| Crystal | Symmetry | Theory | Result |
|---|---|---|---|
| BaLa4Cu4FeO13 | P4/m | r2SCAN+U | mean phonon frequency ⟨ω⟩ for Ba atoms 90 cm-1; mean phonon frequency ⟨ω⟩ for La atoms 121 cm-1; mean phonon frequency ⟨ω⟩ for Cu atoms 233 cm-1; mean phonon frequency ⟨ω⟩ for Fe atoms 270 cm-1; mean phonon frequency ⟨ω⟩ for O atoms 353 cm-1 |
| Cs3NpO4(OH)2·3H2O | C2/c | r2SCAN meta-GGA | mean phonon frequency ⟨ω⟩ for Cs atoms 61 cm-1; mean phonon frequency ⟨ω⟩ for Np atoms 156 cm-1; mean phonon frequency ⟨ω⟩ for O atoms 350 cm-1; mean phonon frequency ⟨ω⟩ for H atoms 1664 cm-1 |
| CdIrO6Sr3 | R-3c | r2SCAN meta-GGA | average phonon frequency 271 cm-1; Debye temp. (from avg. phonon frequency) 520 K; max. phononic bandgap width 25 cm-1; vibrational zero-point energy 50.4 meV atom⁻¹; mass-specific isochoric heat capacity at 298 K 0.350 J/g·K |
| Bi2NiO6 | P4_2/mnm | r2SCAN+U | average phonon frequency 329 cm-1; Debye temp. (from avg. phonon frequency) 631 K; max. phononic bandgap width 98 cm-1; vibrational zero-point energy 61.2 meV atom⁻¹; mass-specific isochoric heat capacity at 298 K 0.310 J/g·K |
| Zr2O(AsO4)2 | Cmce | r2SCAN meta-GGA | mean phonon frequency ⟨ω⟩ for Zr atoms 230 cm-1; mean phonon frequency ⟨ω⟩ for As atoms 347 cm-1; mean phonon frequency ⟨ω⟩ for O atoms 451 cm-1 |
| SrMg14VO16 | Pmmm | r2SCAN+U | mean phonon frequency ⟨ω⟩ for Sr atoms 220 cm-1; mean phonon frequency ⟨ω⟩ for Mg atoms 319 cm-1; mean phonon frequency ⟨ω⟩ for V atoms 294 cm-1; mean phonon frequency ⟨ω⟩ for O atoms 416 cm-1 |
| Br6CdIn4 | P4/mnc | r2SCAN+rVV10 | mean phonon frequency ⟨ω⟩ for Cd atoms 93 cm-1; mean phonon frequency ⟨ω⟩ for In atoms 51 cm-1; mean phonon frequency ⟨ω⟩ for Br atoms 84 cm-1 |
| Ag3PdSc3O8 | C2/m | r2SCAN meta-GGA | mean phonon frequency ⟨ω⟩ for Ag atoms 105 cm-1; mean phonon frequency ⟨ω⟩ for Pd atoms 248 cm-1; mean phonon frequency ⟨ω⟩ for Sc atoms 271 cm-1; mean phonon frequency ⟨ω⟩ for O atoms 443 cm-1 |